Calculated properties

r²SCAN gives Y4BiP3S4 [I-42m, #121] (remark: doubtful: the cell and its end members may not have kept one structure) an energy of mixing from YBiS and YPS in the P4/nmm structure of 4.544 meV/atom.
GGA-PBEsol predicts that LaSc4Ni5 [P4/mmm, #123] has a density of states within about 0.4 eV of the Fermi level of 0.704 states/eV per atom.
r²SCAN gives Mn substituting for Fe (site 4 of 5) in Fe5Co3B4 [Cm] (1 in 15) a density of states within about 0.4 eV of the Fermi level of 0.531 states/eV per atom, a spin polarisation near the Fermi level of -50.21 %, a net spin moment of the cell of 47.73 μB and a largest spin moment on one atom of 2.745 μB.
r²SCAN predicts that a neutral Pd-on-Ti antisite (site 1 of 2) in YTi3Pd12 [P4/mmm] (32-atom cell, from the pure elements) has a defect formation energy of 2.56 eV.
HSE predicts that the (100) surface of Sc2PdCu2 [P4/mbm] (13.7 Å film) has a density of states within about 0.2 eV of the Fermi level of 0.532 states/eV per atom.
HSE predicts that MgRu2Sn2 [P4/mbm, #127] (remark: doubtful: it includes the strain energy of another functional's geometry) has an energy of formation of -0.25 eV per atom.
GGA-PBEsol predicts that the neutral Au_Zn defect in NiAu2Zn [P4/mmm, #123] (32 atoms per supercell, pure elements as reference) has a defect formation energy of 1.10 eV.
HISS gives HfZrCS [R3m, #160] a density of states within about 0.2 eV of the Fermi level of 0.076 states/eV per atom.
B1WC predicts that P substituting for Bi in Cs2AuBi [Cmcm] (1 in 8) has a computed widest gap near the Fermi level of 1.616 eV and a computed gap between filled and empty levels of 1.616 eV.
GGA-PBEsol predicts that the Lu_Cd defect in cadmoselite (cadmium selenide) (substitution level 1/18) has a computed widest gap near the Fermi level of 0.644 eV and a computed gap between filled and empty levels of 0.000 eV. In the lab, undoped CdSe (P63mc) shows a band gap of 1.74 eV (300 K).
SCAN+rVV10 predicts that the (0 0 1) surface plane of YIrGa [Pnma, #62] (t_film = 15.4 Å) has a work function of 3.05 eV.
r²SCAN predicts that the Li_Al defect in hexagonal close-packed aluminum (substitution level 1/36) has a substitution energy of -0.32 eV.
HSE predicts that the (0 1 0) surface plane of In4GaPAs4 [Cm, #8] (t_film = 8.4 Å) has a computed smallest direct gap of 1.626 eV.
GGA-PBEsol predicts that the neutral Va_Ir defect in Sr2IrAuIn4 [Amm2, #38] (32-atom supercell) has a density of states within about 0.4 eV of the Fermi level of 0.466 states/eV per atom.
GGA-PBEsol gives the Cd_Ag defect in chalcopyrite silver indium telluride (substitution level 1/8) a substitution energy of 0.18 eV.
r2SCAN-L gives the Ga_B defect in B27-titanium monoboride (dopant: Ga, 25%) a density of states within about 0.4 eV of the Fermi level of 0.582 states/eV per atom.
mTASK gives the (1 1 0) surface plane of YWC2 [Pnma, #62] (t_film = 5.8 Å) a work function of 3.13 eV.
GGA-PBEsol gives the Fe_Ni defect in PdCo2NiGe2 [P3m1, #156] (substitution level 1/6) a density of states within about 0.4 eV of the Fermi level of 0.812 states/eV per atom, a spin polarisation near the Fermi level of -16.06 % and a largest spin moment on one atom of 0.815 μB.
GGA-PBEsol gives YCuS2 [P3m1, #156] a lowest optical phonon at the zone centre (negative if imaginary) of 95.37 cm⁻¹, a mean electronic relative permittivity of 9.021 and a long-wavelength refractive index (mean over directions) of 3.003.
TASK gives the (1 0 0) surface plane of La2Au2Ga [P4/mbm, #127] (t_film = 3.9 Å) a computed band gap of 0.00 eV.
PBEsol+DMFT gives YFe4Ge2 [P42/mnm, #136] a computed band gap of 0.00 eV.
r2SCAN+SOC gives the neutral Si_i defect in La2CoSi [R3m, #160] (28-atom supercell) a density of states within about 0.4 eV of the Fermi level of 1.039 states/eV per atom.
HISS gives a neutral Al vacancy (next to 4 Al, 9 Co and 1 Cu) in Co3CuAl2 [P4mm] (24-atom cell) a density of states within about 0.4 eV of the Fermi level of 0.233 states/eV per atom, a spin polarisation near the Fermi level of -4.56 %, a net spin moment of the cell of 19.79 μB and a largest spin moment on one atom of 1.836 μB.
HSE predicts that the neutral Va_O defect in Ti8C5O3 [R-3m, #166] (32-atom supercell) has a density of states within about 0.4 eV of the Fermi level of 0.259 states/eV per atom.